Calculations on SrCaCuS3 [#63] with r²SCAN yield a Cu–S nearest-neighbor distance of 2.28 Å, a Ca–S nearest-neighbor distance of 2.79 Å and a Sr–S nearest-neighbor distance of 3.02 Å.
Calculations on CrPS4 (chromium thiophosphate) [#2] with r2SCAN+rVV10 yield a P–S nearest-neighbor distance of 2.00 Å and a Cr–S nearest-neighbor distance of 2.42 Å.
With r2SCAN+U, we obtain for Rb3VOF5 [#107] a V–O nearest-neighbor distance of 1.65 Å, a V–F nearest-neighbor distance of 1.93 Å and a Rb–F nearest-neighbor distance of 2.59 Å.
Calculations on Zr3InS [#12] with r²SCAN yield a Zr–S nearest-neighbor distance of 2.52 Å and a NN In–In separation of 2.76 Å.
With r²SCAN, we obtain for Fe2P-type palladium silicide a Pd–Si nearest-neighbor distance of 2.41 Å.
Calculations on LiHI [#71] with r2SCAN+rVV10 yield a NN H–H separation of 0.75 Å and a Li–I nearest-neighbor distance of 2.76 Å.
With r²SCAN, we obtain for Ti3Mn2Al [#123] a Ti–Mn nearest-neighbor distance of 2.50 Å and a Ti–Al nearest-neighbor distance of 2.78 Å.
With r²SCAN, we obtain for Li2TaNbSe4 [P-6m2] a Nb–Se nearest-neighbor distance of 2.62 Å, a Ta–Se nearest-neighbor distance of 2.62 Å and a Li–Se nearest-neighbor distance of 2.67 Å.
With r²SCAN, we obtain for RaYbSi4N7 [#186] a Si–N nearest-neighbor distance of 1.71 Å, an Yb–N nearest-neighbor distance of 2.31 Å and a Ra–N nearest-neighbor distance of 3.00 Å.
With r2SCAN+rVV10, we obtain for CuInGa4Se8 [P-42m] a Ga–Se nearest-neighbor distance of 2.39 Å, a Cu–Se nearest-neighbor distance of 2.41 Å and an In–Se nearest-neighbor distance of 2.59 Å.
With r2SCAN+rVV10, we obtain for K6MnS4 [P63mc] a Mn–S nearest-neighbor distance of 2.45 Å and a K–S nearest-neighbor distance of 3.11 Å.
With r2SCAN+rVV10, we obtain for ordered LaSb0.5P0.5 [#166] a La–P nearest-neighbor distance of 3.06 Å and a La–Sb nearest-neighbor distance of 3.23 Å.